## amorphous In-Ga-Zn oxide (In:Ga:Zn = 5:1:6), Zn atom (bonded to 4 O; 3.09 Å from the defect) at an O vacancy (charge +2; the missing O was bonded to 2 In and 2 Zn; nearest metals Zn at 2.1 Å, In at 2.2 Å, In at 2.6 Å, Zn at 2.8 Å and Zn at 3.1 Å)
HSE06 on r2SCAN geometries results
remark: such values missed their lab check; a learned potential made the glass
⁶⁷Zn quadrupolar coupling constant C_Q: 12.9 MHz

## Pd (palladium) (space group #225), bromine at an interstitial site (Brᵢ), under 1 bar of Br2, if no compound forms
r2SCAN+rVV10 on rescaled r2SCAN geometries results
remark: not checked against measurements; run without spin, though r2SCAN would give the crystal moments; the small cell strains the interstitial, raising its energy
log10 of the equilibrium concentration of dissolved Br in atoms per host atom at 100 °C: -58.2
log10 of the equilibrium concentration of dissolved Br in atoms per host atom at 400 °C: -34.5
log10 of the equilibrium concentration of dissolved Br in atoms per host atom at 800 °C: -23.5